Simulation summary

Formula & Space group & System & Method & Remark & Result \\
\hline
grattarolaite (Fe$_{3}$PO$_{7}$) & R3m & point defect P$_{\mathrm{Fe}}$[0], simulation box of 33 atoms & DFT-PBEsol & not the ground state & computed electronic gap between occupied and empty levels 0.000 eV \\
Hf3TiS4Se4 & - & Cl substituting for S (site 4 of 4) in a sheet, 1 in 12 & r2SCAN+rVV10 & - & computed electronic gap between occupied and empty levels 0.000 eV \\
tetragonal titanium disulphide & I4$_{1}$/amd & point defect Mo$_{\mathrm{Ti}}$, on 1 of 8 sublattice sites & optB88-vdW & - & computed electronic gap between occupied and empty levels 0.000 eV \\
monoclinic K$_{6}$Cd$_{6}$OCl$_{17}$ & C2 & - & DD-r2SCANH & - & computed electronic gap between occupied and empty levels 4.465 eV; maximum local spin moment 0.909 μ_B \\
BaPdI4O12 & P1 & Sn substituting for I (site 3 of 4), 8.33% Sn & hybrid DFT (HSE06) & - & computed electronic gap between occupied and empty levels 1.868 eV; net spin magnetisation per cell 1 μ_B; maximum local spin moment 0.420 μ_B \\
cubic calcium difluoride & Fm$\bar{3}$m & point defect O$_{\mathrm{F}}$, doped with 6.25% oxygen & sX-LDA & - & computed electronic gap between occupied and empty levels 4.062 eV; net spin magnetisation per cell 1 μ_B; maximum local spin moment 0.808 μ_B \\
trigonal SnSi$_{4}$C & P3m1 & point defect N$_{\mathrm{C}}$, on 1 of 4 sublattice sites & mBEEF & - & computed electronic gap between occupied and empty levels 0.000 eV \\
monoclinic In$_{6}$P$_{2}$AsSb$_{3}$ & Pm & point defect V$_{\mathrm{Sb}}$[0] (site 3 of 3), simulation box of 24 atoms & hybrid DFT (HSE06) & - & computed electronic gap between occupied and empty levels 0.000 eV \\